[PBEsol] Ga in Cmce, (010) surface, 3.8 Å film: work function Φ = 4.1 eV [observed: Ga (Cmce): work function 4 eV]
[PBE+D3(BJ)] VAsBr in P3m1, two-dimensional structure, 1-layer (remark: doubtful): work function Φ = 4.3 eV
[PBE] orthorhombic PtGe (100), 5.8 Å thick film: work function Φ = 4.9 eV
[PBEsol] Ti2ZrN3 (110) in I4/mmm, 6.5 Å thick film: work function Φ = 2.7 eV
[LDA] AgMg (11-20) in R-3m, 8.9 Å thick film: work function Φ = 3.6 eV
[optB88-vdW] CoPd in Pmmm, (110) surface, 4.2 Å film: work function Φ = 5.2 eV
[LDA] HfSe2 in P63/mmc, two-dimensional structure, N = 4 layers (remark: doubtful: the cell may not be fully relaxed): work function Φ = 5.9 eV [observed: HfSe2 (phase not stated): work function 5.5 eV (6-monolayer MBE film on AlN)]
[r2SCAN+D3(BJ)-ATM] Hg (11-20) in P63/mmc, 21.1 Å thick film: work function Φ = 4.7 eV [observed: Hg (solid, R-3m): work function 4.49 eV]
[PW91] Ni3Sn2 in Pnma, (001) surface, 8.2 Å film: work function Φ = 4.4 eV
[r2SCAN] hexagonal close-packed Os (11-20), 12.4 Å thick film: work function Φ = 4.8 eV [observed: Os (hcp, P63/mmc): work function 5.93 eV]
[PBE] Pb4InTe5 (110) in I4/mmm, 6.4 Å thick film: work function Φ = 4.3 eV
[LDA] θ-Al2Cu in I4/mcm, (101) surface, 9.5 Å film: work function Φ = 4.7 eV
[r2SCAN] TaAsP (110) in C2/m, 12.3 Å thick film: work function Φ = 5.2 eV
[vdW-DF] Co, slab cut parallel to the (111) plane, slab thickness of about 10 Å: work function Φ = 4.9 eV
[r2SCAN] NbTa2Ge6 (001) in C222, 20.4 Å thick film: work function Φ = 4.4 eV
[LDA] α-MoSi2 in I4/mmm, (001) surface, 3.9 Å film: work function Φ = 4.6 eV [observed: MoSi2 (I4/mmm): work function 4.5 eV]
[PBEsol] breithauptite (NiSb), (11-20) face, 7.8 Å thick film: work function Φ = 4.7 eV
[PBE] rock-salt TiN in Fm-3m, (001) surface, 10.5 Å film: work function Φ = 2.6 eV [observed: TiN (Fm-3m): work function 4.6 eV]
[LDA] CrGeTe2 (10-10) in P-3m1, 3.6 Å thick film: work function Φ = 5.0 eV
[PBEsol] ordered PbS0.5Se0.5 (11-20) in R-3m, 6.4 Å thick film: work function Φ = 4.4 eV
[vdW-DF2] ordered W0.6Mo0.4 (010) in Fmmm, 8.9 Å thick film: work function Φ = 4.5 eV
[PBE] BSb, (110) film, about 8 Å thick, with N for the outermost Sb: work function Φ = 5.4 eV
[optB86b-vdW] Cd3Th (0001) in P63/mmc, 9.8 Å thick film: work function Φ = 3.7 eV
[LDA] Al2YGe2 (11-20) in P-3m1, 8.5 Å thick film: work function Φ = 4.1 eV
[r2SCAN+rVV10] RuB2, slab cut parallel to the (100) plane, slab thickness of about 7 Å: work function Φ = 5.0 eV
[PBE] MoTi (010) in Cmmm, 7.0 Å thick film: work function Φ = 4.7 eV
[PBE] TiH2, slab cut parallel to the (111) plane, ~8 Å thick, outermost H replaced by Cl: work function Φ = 3.8 eV
[LDA] ordered Hf0.5Ti0.5Si (010) in P21/m, 7.3 Å thick film: work function Φ = 4.0 eV
[PBEsol] ZrN, slab cut parallel to the (10-10) plane, ~8 Å thick, outermost N replaced by P: work function Φ = 4.9 eV
[LDA] Sb2Te3 in Immm, (010) surface, 12.5 Å film: work function Φ = 4.4 eV [observed: Sb2Te3 (R-3m): work function 4.45 eV]
[RPBE] ordered Hf0.5Ti0.5N (110) in P4/mmm, 8.8 Å thick film: work function Φ = 2.1 eV
[PW91] AgAl in R-3m, (10-11) surface, 5.1 Å film: work function Φ = 4.1 eV